Simulation summary

With r2SCAN+rVV10//rev-vdW-DF2, we obtain for the NiSi2(311) surface in No. 225 (outer planes as cut: Ni/Si/Si/Ni at depths of 0.0/0.4/1.2/1.6 Å) (remark: not checked against measurements) a vacuum work function of 4.49 eV. Experiment gives NiSi2 (Fm-3m) a work function of 5.03 eV.
Calculations on a single Cu adatom on θ-TaN(0001), with a full layer of NH in the places of the next N with r2SCAN+rVV10 (remark: this method missed its lab check on metal adatoms; the program warned about an electronic state; the slab's magnetism may be an artefact; an idealized termination) yield an adatom adsorption energy, E_ads = E(slab+atom) − E(slab) − E(atom) of -2.009 eV.
With ωB97M-V//ωB97X-D3(BJ), we obtain for the gas-phase dissociation SnCl3(NMe2)⁻ → SnCl3 + NMe2⁻ (remark: not checked against measurements) a D(0 K) of 4.00 eV.
With scalar-relativistic r2SCAN, we obtain for a two-atom system of uncharged S and Ga in free space (lowest electronic state found, spin-unrestricted) a ⟨S^2⟩ at 1.8 Å separation of 0.76 and a ⟨S^2⟩ at 2 Å separation of 0.76.
Calculations on the reaction B-N + H2 → B-H + H-N of one molecule with one B-N bond in non-crystalline SiBCN with 8 atom % H (represented by Si28B24N54C8H10) (at one 1.49 Å bond picked as typical, with the attacked B bonded to 2 N and 1 C, and the leaving N to 1 B and 2 Si at angles of 104° and 129° to the bond) with transition-state theory on r2SCAN+rVV10 (remark: not checked against measurements; the glass is a bond-switching model; other bonds change too; no tunnelling or back reaction) yield a lg A at 25 °C (prefactor A in s⁻¹, incl. ZPVE contribution) of 9.1, a lg A at 400 °C (prefactor A in s⁻¹, incl. ZPVE contribution) of 9.3 and a lg A at 900 °C (prefactor A in s⁻¹, incl. ZPVE contribution) of 9.2.
Calculations on the Σ17 (530)[001] symmetric tilt grain boundary in C11b WSi2 with RPBE (remark: not checked against measurements) yield a work of separation, W_sep of 2.93 J/m².
Calculations on an ordered monolayer of the thiol C12H23F3S (R-SH → RS* + H*, R = 12,12,12-trifluorododecyl, H* on a surface anion) on HfO2(001) (monoclinic, clean surface) (2.53 molecules per nm², 2 per cell) with r2SCAN+rVV10 on rev-vdW-DF2 geometries (remark: this kind of calculation missed its lab check; such changes were mostly too negative; includes a rearrangement of the surface) yield a coating-induced work function change Δφ from the vacuum level shift under flat-band conditions of -0.25 eV.
With r2SCAN-D4//ωB97X-D3(BJ), we obtain for the gas-phase ion-pair formation e⁻ + GaF3(C2H4) → GaF2(C2H4)⁺ + F⁻ + e⁻ (remark: not checked against measurements) an E_th (thermochemical, 0 K) of 9.64 eV.
With PBEsol, we obtain for polar orthorhombic (Pca21) Hf0.5Zr0.5O2 with Al on 12.5% of the cation sites and Nb on 12.5% of the cation sites (stress-free, one quasi-random Hf12Zr12Al4Nb4O64 cell, single domain, axis 1 the long one and 3 along the polarization as counted from fluorite) (remark: not checked against measurements; functionals disagree widely) a d33,f (clamped film, along c) of -6.50 pm/V.
Calculations on an O atom (bonded to 2 In, 1 Ga and 1 Zn; 3.55 Å from the defect) at an O vacancy holding one H (charge -1; as H on metal; the missing O was bonded to 2 In and 2 Ga; nearest metals In at 1.5 Å, Zn at 1.7 Å, In at 2.3 Å, Ga at 2.8 Å and Ga at 3.7 Å) in amorphous InGaZnO_x (In/Ga/Zn molar ratio 4/2/3) with LAK on r2SCAN geometries (remark: such values missed their lab check; a learned potential made the glass; metals trap two of the electrons, and in HSE06 such forms are almost never as stable as charge +1) yield a ¹⁷O quadrupole coupling C_Q (eQV_zz/h) of 2.09 MHz.
With DD-r2SCAN, we obtain for a vacancy of C next to a vacancy of Si in 4H-SiC in P63mc (on the quasi-cubic site of C and the quasi-cubic site of Si, net spin 1 μB at charge -1 and 0 μB at charge -2, in a metastable form at charge -2) (remark: such barriers missed their lab check, and real ones can be far lower) a classical barrier to electron trapping by the defect in charge state -1, from configuration-coordinate curves of 0.23 eV and a Marcus barrier for electron capture in charge state -1 of 0.24 eV.
With HSE06 ΔSCF on r2SCAN+rVV10 geometries, we obtain for a Cl atom (in Cl3Hf; bonded to Hf) of the adsorbed product of the step N-H* + HfCl4 → N-HfCl3* + HCl on β-Si3N4(10-10) with 4.5 NH2 and 4.5 NH per nm² (coverage 0.76 per nm²) (remark: its lab check passed, but had no case like this; the product may have lower forms) a binding energy E_b of the chlorine 2p3/2 level with respect to the vacuum level of the surface without adsorbates (calibrated to one measured line) of 203.80 eV.
With ωB97M-V//ωB97X-D3(BJ), we obtain for the gas-phase reaction CrO2Cl(NH2)⁻ → CrO2Cl + NH2⁻ (remark: not checked against measurements; unsure, as CCSD(T) disagrees; the double hybrid and the other functionals disagree) a D(0 K) of 5.20 eV.
With RPBE, we obtain for the Σ53 (950)[001] symmetric tilt grain boundary in bcc Mo (remark: not checked against measurements) a work of separation, W_sep of 3.81 J/m².
Calculations on AlMe2Cl adsorbed on hydroxylated bixbyite In2O3(111), with 3.4 bridging OH per nm² (coverage 0.56 per nm², intact) with rev-vdW-DF2//r2SCAN+rVV10 (remark: not checked against measurements; at best metastable, as a reacted form is lower in r2SCAN+rVV10) yield an adsorption energy relative to ½ [AlMe2Cl]2 of -1.63 eV.
Calculations on an extra Mo atom in organosilicate glass (SiCOH) with one methyl group to three Si (mean over cells' lowest sites) with r2SCAN (remark: not checked against measurements; the glass is a bond-switching model) yield a transition level ε(2+/+) measured from the VBM of 1.98 eV and a transition level ε(+/0) measured from the VBM of 3.54 eV.
With ωB97M-V//ωB97X-D3(BJ), we obtain for the gas-phase dissociative electron attachment e⁻ + GaMe2(PH3) → GaMe2⁻ + PH3 (remark: not checked against measurements) an E_th (thermochemical, 0 K) of -0.77 eV.
With HSE06 on r2SCAN geometries, we obtain for an O atom (bonded to 2 In and 2 Zn at 1.94 to 2.42 Å) in amorphous In-Ga-Zn oxide (In:Ga:Zn = 3:1:2) (defect-free, quenched sample 2) (remark: such values missed their lab check; a learned potential made the glass) a ¹⁷O quadrupole coupling C_Q (eQV_zz/h) of -2.84 MHz.
With LAK + defect scattering theory, we obtain for Al_{Pt} in PtAl in No. 198 (remark: not checked against measurements; only the initial slope, as a whole at.% may add far less; may not be converged with the cell's size) a residual resistivity increase per at.% of defects, dilute limit of 57.0 μΩ cm per at.%.
Calculations on diffusion of the Co vacancy along the coincidence interface of Si-terminated CoSi2(111) with Ta-terminated WC-type TaN(0001) (matched at 7:12 surface cells, rotated by 10.9°, TaN strained by -2.2% and -2.2%) with RPBE (remark: the same calculation in r2SCAN missed its lab check; an idealized interface) yield a ΔE_seg (reference: same defect in bulk CoSi2, negative = segregation favored) of -0.65 eV.
With rev-vdW-DF2, we obtain for the band of the Si-O stretch of OH bonded to Si (mixed with the bend of OH bonded to Si; motion of the slab's own bonds; the lower in wavenumber of 2 such; 4 modes per cell) on Si0.5Ge0.5(100), with OH on each dimer's Si and H on its Ge, on alternate sides of the row (1.2 nm² cell) (remark: one random arrangement of the alloy) an intensity-weighted mean harmonic frequency of 779 cm^-1.
With ωB97M-V//ωB97X-D3(BJ), we obtain for the gas-phase dissociative ionization e⁻ + SeH(OMe) → Se(OMe)⁺ + H + 2 e⁻ (remark: not checked against measurements) an E_th (thermochemical, 0 K) of 11.66 eV.
With transition-state theory on r2SCAN+rVV10, we obtain for the reaction AsH3(g) → AsH2* + H* (dissociative adsorption; AsH2 goes to the Si atom and H to the P atom) at the two atoms of one dimer (bare Si and bare P) on clean Si(001) 2×1 (2.36 nm² cell) (remark: this method missed its lab check on barriers) a log₁₀ of the rate of crossing the barrier from the gas, per free site, in s⁻¹, at p = 1 Torr and T = 400 °C of 2.3, a log₁₀ of the rate of crossing the barrier from the gas, per free site, in s⁻¹, at p = 1 Torr and T = 600 °C of 2.5, a log₁₀ of the rate of crossing the barrier from the gas, per free site, in s⁻¹, at p = 1 Torr and T = 800 °C of 2.6 and a log₁₀ of the rate of crossing the barrier from the gas, per free site, in s⁻¹, at p = 1 Torr and T = 1000 °C of 2.7.
Calculations on interstitial O at the coincidence interface of tetragonal MoSi2(110) with Si-terminated 3C-SiC(111) (one solute atom per 0.71 nm², matched at 4:9 surface cells, rotated by 0.1°, SiC strained by -2% and -2.3%) with r2SCAN (remark: not checked against measurements; an idealized interface, with no sites tried inside the SiC) yield a free-surface segregation energy from an interstitial site in bulk MoSi2 (negative if bound), solute on the MoSi2 fracture surface of -4.78 eV.